Computed values

[r2SCAN+rVV10] KTlNpCl6 in P-31c: electron density of states mass = 17 m_e, effective density of conduction states at 300 K = 1.8e+21 per cm³, distance to the next conduction band of its spin = 0.00 eV, distance to the conduction bottom of the other spin = 0.50 eV, hole mass = 10 m_e, hole density of states mass = 5.4 m_e
[r²SCAN] FeRh3Ir4 in C2/m: plasma frequency = 5.04 eV, rms Fermi velocity = 3.73 ×10⁵ m/s, resistivity times mean free path = 8.25 ×10⁻¹⁶ Ω m², lowest plasma frequency = 3.40 eV, highest plasma frequency = 6.64 eV, resistivity times mean free path along best axis = 5.34 ×10⁻¹⁶ Ω m²
[r2SCAN+rVV10] LaScSb in P4/nmm, 121Sb Mössbauer spectrum: isomer shift against InSb (Sb) = 1.70 mm/s, quadrupole coupling (Sb) = -1.81 mm/s, field gradient Vzz (Sb) = 4.14 ×10²¹ V/m², field gradient's asymmetry (Sb) = 0.00
[r2SCAN+rVV10] Y4PtTe2S in P2/m: mean Bader basin volume (Y) = 16.1 Å³, mean Bader basin volume (Pt) = 36.0 Å³, mean Bader basin volume (Te) = 39.8 Å³, mean Bader basin volume (S) = 29.1 Å³
[r²SCAN] Nb3Mo3B4 in Amm2: unscreened plasma energy of free electrons = 4.24 eV, least unscreened plasma energy over polarisations = 3.96 eV, lowest plasmon = 23.75 eV, sunlight absorbed by an opaque piece = 41 %, daylight through a 10 nm film = 16 %, width of hyperbolic range = 0.00 eV
[r2SCAN+rVV10 shifted to the HSE06 gap] BaZrH2Cl8 in P-1: refractive index at long wavelengths = 1.77, electronic permittivity = 3.13, refractive index at 589 nm = 1.81, birefringence at long wavelengths = 0.118, birefringence at 589 nm = 0.125, Abbe number = 28
[HSE06] Rb2EuNb2O7 in I4/mmm: calculated least direct gap = 0.30 eV
[r²SCAN] BaMg2Ag4Al in R-3m: nearest neighbours (Ag–Al) = 2.64 Å, nearest neighbours (Mg–Ag) = 2.75 Å, nearest neighbours (Ba–Ag) = 3.54 Å